Formula, Space group, Functional, Volume per atom [Å³/atom]
AlNbO4, C2/m, r2SCAN, 12